Calculated properties

crystal	symmetry	system	theory	remark	result
PbSi4C4Sn	P3m1	-	PET-MAD-S 1.6 (machine-learned potential)	-	isotropic shear modulus μ (Hill approximation) 32.78 GPa; VRH Young's modulus 86.86 GPa; stiffness matrix element C11 272.3 GPa; stiffness matrix element C12 78.60 GPa; stiffness matrix element C13 14.83 GPa; stiffness matrix element C33 98.70 GPa
SrHfO3	P4mm	-	SevenNet-l3i5+D3(BJ) (machine-learned potential)	doubtful	atomic volume 14.0 Å^3/atom
mercury(II) telluride	P3221	at 2 GPa	rev-vdW-DF2	-	min. optical phonon freq. at Γ (imag. as negative) 28.38 cm⁻¹
YCu	Pm-3m	at 1 GPa	SevenNet-0 (machine-learned potential)	-	atomic volume 20.8 Å^3/atom
Ba2ZnN2	I4/mmm	-3% biaxial strain in the (100) plane, other dimensions held	DFT (PBEsol)	-	average distance from each atom to its closest neighbor 2.088 Å; d_min(Ba–first shell) 2.520 Å; longest center-to-vertex distance in the Ba coordination polyhedron 2.874 Å
ordered CdS0.6Se0.4	R3m	+1.5% uniaxial strain along [0001]	DFT (PBEsol)	-	lattice constant a 4.176 Å; length of lattice vector c 52.20 Å; ρ 5.158 g/cm^3; average distance from each atom to its closest neighbor 2.562 Å; d_min(S–first shell) 2.533 Å; longest center-to-vertex distance in the S coordination polyhedron 2.549 Å
ZrGe3O8	Cm	-	SevenNet-l3i5 (machine-learned potential)	-	atomic volume 12.3 Å^3/atom
HfZrGe2O8	I-4	-1% biaxial strain in the (100) plane	DFT (PBE)	-	strain energy 2.447 meV/atom; average in-plane stress (tensile positive) -3.606 GPa